Calculated properties

r2SCAN meta-GGA run on AlCsS₂ [C2/c] finished: mean distance from Cs to its 8 nearest neighbours = 3.724 Å
r2SCAN meta-GGA run on CsRbTl2Hg2S4 [P2] finished: mean distance from Cs to its 8 nearest neighbours = 3.709 Å, mean distance from Rb to its 8 nearest neighbours = 3.680 Å